Calculated properties

We ran optB88-vdW//rev-vdW-DF2 on the decomposition of adsorbed CH₃OH to adsorbed CH₃O and adsorbed H on the silicon-terminated (10-11) face of hexagonal MoSi₂ (remark: the same calculation in rev-vdW-DF2 missed its lab check) and found that its activation barrier from the adsorbed reactant is 0.38 eV and its energy of the transition state relative to the gas-phase reactant is -0.26 eV.
We ran HSE06 on carbon replacing oxygen neighboring magnesium replacing silicon in alpha-quartz SiO₂ [P3₂21] (charge 0, spin 1, about C1 symmetry, nucleus: C with 1 O at 1.35 Å and 1 Si at 1.84 Å, part of the defect and with the most spin) (remark: the ground state is unsure) and found that its isotropic ¹³C hyperfine coupling a is 191 MHz, its axial ¹³C hyperfine coupling b (A∥ = a + 2b) is -39.1 MHz, its net spin on the atom (in its Voronoi cell) is 1.566 electrons, its net s spin on the atom (in its PAW sphere) is 0.080 electrons and its net p spin on the atom (in its PAW sphere) is 0.785 electrons.
When the antipolar Pbca phase of ZrO₂ (film constrained in plane to the (001) net of the polar phase, biaxially strained by 0%, in its own energetically favored orientation) is calculated with r2SCAN (remark: not checked against measurements), the shortest edge of the pseudocubic cell is 5.047 Å, the middle edge of the pseudocubic cell is 5.072 Å and the longest edge of the pseudocubic cell is 5.286 Å.
When a Si atom (bonded to C and 3 Cl, and to N of the surface) of intact adsorbed Si(nPr)Cl3 on clean TiN(100) surface (adsorbed at a surface density of 0.86 × 10¹⁴ per cm²) is calculated with r²SCAN ΔSCF on r²SCAN+rVV10 geometries (remark: not checked against measurements; at best metastable, as a reacted form is lower; a bond of the surface opens), the core-level Si 2p3/2 binding-energy shift (relative to Si bonded to C and 3 Cl in gaseous Si(nPr)Cl3, after adding the adsorbate-free surface's work function) is -3.68 eV, the initial-state part of the Si 2p3/2 shift (relative to Si bonded to C and 3 Cl in gaseous Si(nPr)Cl3, after adding the adsorbate-free surface's work function) is -1.25 eV and the final-state (screening) part of the Si 2p3/2 shift (relative to Si bonded to C and 3 Cl in gaseous Si(nPr)Cl3, after adding the adsorbate-free surface's work function) is -2.43 eV.
We ran harmonic transition-state theory on rev-vdW-DF2 on CH₃CCH* → CH₂CCH* + H* on the Si-terminated TaSi₂(10-12) surface (remark: this method missed its lab check on barriers; the surface itself rearranges) and found that its log10 of the backward rate constant in s⁻¹ (300 °C, per site at unit coverages) is 8.7.
When charge-compensated Al/Sc co-doped polar orthorhombic HfO₂ (Pca2_1) with Al on 6.25% and Sc on 6.25% of cation sites and vacancies on 3.12% of O sites (σ = 0, Hf₂₈Al₂Sc₂O₆₂ SQS (one configuration), homogeneous P reversal through Pbcm, O anions traversing the metal planes) is calculated with r²SCAN+rVV10 (remark: this method missed its lab check; real films switch at far lower fields), the intrinsic coercive field from the path's steepest slope (forward) is 17.5 MV/cm and the intrinsic coercive field from the path's steepest slope (backward) is 15.1 MV/cm.
We ran r²SCAN + a Boltzmann size-effect model on Ni₃Sn intermetallic [P6₃/mmc] (monocrystalline with (10-11) top facet, current flow along [-12-10], zero surface specularity) (remark: not checked against measurements; its bulk resistivity comes from a calculation that missed its lab check) and found that its square-wire resistivity at 295 K (5 nm wide) is 63.4 μΩ cm, its square-wire resistivity at 295 K (10 nm wide) is 40.4 μΩ cm and its square-wire resistivity at 295 K (20 nm wide) is 28.5 μΩ cm.
When a surface Ti atom (bonded to 8 Si, and to Cl of the adsorbate; level with the adsorbate-free surface's top heavy atom; one of 3 alike) beside reacted SiCl4 (split into Cl3Si (on Si and Ti) and Cl (on Ti)) on bare C54-phase TiSi₂(001) (adsorbed at a surface density of 0.64 × 10¹⁴ per cm²) is calculated with RPBE ΔSCF on r²SCAN+rVV10 geometries (remark: its lab check passed, but had no case like this; the thin slab distorts; the surface is metastable, as it has a lower form; other products may be lower), the core-level Ti 2p3/2 binding-energy shift (relative to the substrate's own line) is 0.48 eV.
When wurtzite AlN with 16.7% Mg and 16.7% Hf on the cation sublattice ((0001) film, -3% epitaxial strain, one Al₃₂Mg₈Hf₈N₄₈ SQS supercell) is calculated with r²SCAN+rVV10, the mean Born effective charge of Al (perpendicular to c) is 2.59 e, the mean Born effective charge of Al (along c) is 2.71 e, the mean Born effective charge of Mg (perpendicular to c) is 1.84 e, the mean Born effective charge of Mg (along c) is 1.98 e, the mean Born effective charge of Hf (perpendicular to c) is 3.60 e and the mean Born effective charge of Hf (along c) is 3.81 e.
When tantalum replacing zirconium in ordered Hf₀.₅Zr₀.₅O₂ [P-1] (ordered phase of the alloy) is calculated with r²SCAN with HSE06 band edges (remark: spin-orbit coupling matters here, and is left out; less sure for a partly filled d or f shell; the host's gap may be too narrow; this method missed its lab check), the transition level above valence band (+1/0) is 4.52 eV, the transition level below conduction band (+1/0) is 0.85 eV, the transition level above valence band (0/-1) is 4.96 eV and the transition level below conduction band (0/-1) is 0.42 eV.
When the gas-phase dissociative electron attachment e⁻ + Sn(NEtMe)3 → Sn(NEtMe)2 + NEtMe⁻ is calculated with r²SCAN-D4//ωB97X-D3(BJ) (remark: not checked against measurements), the thermochemical threshold energy at 0 K is 0.26 eV.
When the gas-phase ligand exchange Cu(hfac)(vtms) + AlH3 → CuH(vtms) + AlH2(hfac) (hfac: hexafluoroacetylacetonate, vtms: vinyltrimethylsilane, SiC5H12) is calculated with ωB97X-D3(BJ), the Cu-O distance (reacting bond in the first reactant) is 1.97 Å, the Cu-O Mayer bond order (reacting bond in the first reactant) is 0.84, the Hirshfeld charge on the Cu in the first reactant is 0.46 e, the Al-H distance (reacting bond in the second reactant) is 1.59 Å, the Al-H Mayer bond order (reacting bond in the second reactant) is 0.95 and the Hirshfeld charge on the Al in the second reactant is 0.49 e.